Calculated properties

GaSbO4 in C2/m | PET-OMat-S (machine-learned potential) | lowest zone-centre optic mode frequency (negative when imaginary) 102.2 cm-1
WHfN in No. 129 | BEEF-vdW | lowest zone-centre optic mode frequency (negative when imaginary) 107.8 cm-1
MnNiY in No. 51 | DFT-PBEsol | lowest zone-centre optic mode frequency (negative when imaginary) 98.03 cm-1
ThCr2Si2-type BaPd2As2 in I4/mmm, at 4.5 GPa | DFT-PBEsol | lowest zone-centre optic mode frequency (negative when imaginary) 10.21 cm-1
ScInAl2O6 in Cm | DFT-PBEsol | lowest zone-centre optic mode frequency (negative when imaginary) 93.12 cm-1 | average electronic part of the relative permittivity 4.058 | long-wavelength index of refraction (isotropic average) 2.014
Ni7Co in No. 187 | DFT (LDA) | lowest zone-centre optic mode frequency (negative when imaginary) 144.2 cm-1
Sr3Ta2HfO9 in P-3m1 | DFT-PBEsol | lowest zone-centre optic mode frequency (negative when imaginary) 69.31 cm-1
Al5NbTa2 in No. 139 | PET-OMAD-S (machine-learned potential) | lowest zone-centre optic mode frequency (negative when imaginary) 107.2 cm-1
CoZrHfSi2 in No. 119 | MACE-MPA-0 (machine-learned potential) | lowest zone-centre optic mode frequency (negative when imaginary) 92.16 cm-1
Mg4SSeTe2 in No. 115 | DFT-PBEsol | lowest zone-centre optic mode frequency (negative when imaginary) 42.91 cm-1
AlRu3Ni4 in No. 47 | MACE-MPA-0 (machine-learned potential) | lowest zone-centre optic mode frequency (negative when imaginary) 111.2 cm-1
CdHg3S3Te in R3m | DFT (LDA) | lowest zone-centre optic mode frequency (negative when imaginary) 13.90 cm-1
Mg2TlCsSb2 in No. 164 | DFT-PBEsol | lowest zone-centre optic mode frequency (negative when imaginary) 44.36 cm-1
CoCa2PO6 in No. 225 | MACE-MPA-0 (machine-learned potential) | lowest zone-centre optic mode frequency (negative when imaginary) -163.5 cm-1
Au7Pb in Fm-3m | EAM (force field) | lowest zone-centre optic mode frequency (negative when imaginary) 21.74 cm-1
Rh2LaP in No. 65 | MACE-MPA-0 (machine-learned potential) | lowest zone-centre optic mode frequency (negative when imaginary) 70.38 cm-1